DFT results

normal Si-O bond in the near-interface region of SiO₂ on Si-strained Si₀.₇₅Ge₀.₂₅(001), 0.8 Å into the amorphous SiO2 from interface 1, total charge 0, reaction: Si-O + HF → Si-F + H-O; HISS (remark: one path at one site in one model; not checked against measurements); E_IS relative to neutral site + HF(g): -0.08 eV; E_TS relative to neutral site + HF(g): 1.70 eV; final-state energy relative to the isolated neutral site and gas-phase HF: 1.30 eV